Simulation summary

an isolated pair of neutral S and Cl atoms (lowest electronic state found, classical scattering by the repulsive part of the potential, by centre-of-mass energy) was studied in scalar-relativistic Hartree-Fock (remark: not checked against measurements), where its transport cross section at 100 eV equals 3.32 Å², its transport cross section at 300 eV equals 1.86 Å², its transport cross section at 1000 eV equals 0.804 Å² and its transport cross section at 3000 eV equals 0.343 Å².
Within scalar-relativistic LDA, an isolated pair of neutral B and Ne atoms (lowest electronic state found, classical scattering by the repulsive part of the potential, by centre-of-mass energy) (remark: not checked against measurements) is found to have a transport cross section at 100 eV of 1.26 Å², a transport cross section at 300 eV of 0.666 Å², a transport cross section at 1000 eV of 0.244 Å² and a transport cross section at 3000 eV of 0.0791 Å².
Within scalar-relativistic MP2, the isolated neutral Zr–Ag diatomic system (vs. Ecm, classical scattering on the repulsive part of V(r), lowest state found) (remark: not checked against measurements) is found to have a transport cross section at 100 eV of 4.78 Å², a transport cross section at 300 eV of 3.09 Å², a transport cross section at 1000 eV of 1.79 Å² and a transport cross section at 3000 eV of 0.956 Å².
Within scalar-relativistic ωB97M-V, the isolated neutral F–As diatomic system (vs. Ecm, classical scattering on the repulsive part of V(r), lowest state found) (remark: not checked against measurements) is found to have a transport cross section at 100 eV of 2.56 Å², a transport cross section at 300 eV of 1.56 Å², a transport cross section at 1000 eV of 0.734 Å² and a transport cross section at 3000 eV of 0.331 Å².
Within scalar-relativistic MP2, the isolated neutral Na–Pd diatomic system (vs. Ecm, classical scattering on the repulsive part of V(r), lowest state found) (remark: not checked against measurements; less sure, as one determinant describes the pair poorly) is found to have a transport cross section at 300 eV of 2.02 Å², a transport cross section at 1000 eV of 1.00 Å² and a transport cross section at 3000 eV of 0.474 Å².
an isolated pair of neutral F and Mg atoms (lowest electronic state found, classical scattering by the repulsive part of the potential, by centre-of-mass energy) was studied in scalar-relativistic Hartree-Fock (remark: not checked against measurements), where its transport cross section at 100 eV equals 2.14 Å², its transport cross section at 300 eV equals 1.02 Å², its transport cross section at 1000 eV equals 0.432 Å² and its transport cross section at 3000 eV equals 0.170 Å².
Within scalar-relativistic MP2, the isolated neutral S–Sc diatomic system (vs. Ecm, classical scattering on the repulsive part of V(r), lowest state found) (remark: not checked against measurements; less sure, as one determinant describes the pair poorly) is found to have a transport cross section at 100 eV of 3.28 Å², a transport cross section at 300 eV of 1.94 Å², a transport cross section at 1000 eV of 0.877 Å² and a transport cross section at 3000 eV of 0.384 Å².
an isolated pair of neutral Si and Cr atoms (lowest electronic state found, classical scattering by the repulsive part of the potential, by centre-of-mass energy) was studied in scalar-relativistic ωB97M-V (remark: not checked against measurements), where its transport cross section at 100 eV equals 3.03 Å², its transport cross section at 300 eV equals 1.80 Å², its transport cross section at 1000 eV equals 0.825 Å² and its transport cross section at 3000 eV equals 0.371 Å².
Within scalar-relativistic r²SCAN, a neutral Cs atom interacting with a second neutral Cs atom in vacuum (vs. Ecm, classical scattering on the repulsive part of V(r), lowest state found) (remark: not checked against measurements) is found to have a transport cross section at 100 eV of 7.18 Å², a transport cross section at 300 eV of 4.23 Å², a transport cross section at 1000 eV of 2.22 Å² and a transport cross section at 3000 eV of 1.16 Å².
Within scalar-relativistic ωB97M-V, the isolated neutral Ti–Cr diatomic system (vs. Ecm, classical scattering on the repulsive part of V(r), lowest state found) (remark: not checked against measurements) is found to have a transport cross section at 100 eV of 2.83 Å², a transport cross section at 300 eV of 1.78 Å², a transport cross section at 1000 eV of 0.979 Å² and a transport cross section at 3000 eV of 0.477 Å².
the isolated neutral Ag–Cs diatomic system (vs. Ecm, classical scattering on the repulsive part of V(r), lowest state found) was studied in scalar-relativistic r²SCAN (remark: not checked against measurements), where its transport cross section at 100 eV equals 5.47 Å², its transport cross section at 300 eV equals 3.58 Å², its transport cross section at 1000 eV equals 2.06 Å² and its transport cross section at 3000 eV equals 1.11 Å².
Within scalar-relativistic Hartree-Fock, the isolated neutral Ar–Hf diatomic system (vs. Ecm, classical scattering on the repulsive part of V(r), lowest state found) (remark: not checked against measurements) is found to have a transport cross section at 100 eV of 4.47 Å², a transport cross section at 300 eV of 2.64 Å², a transport cross section at 1000 eV of 1.38 Å² and a transport cross section at 3000 eV of 0.712 Å².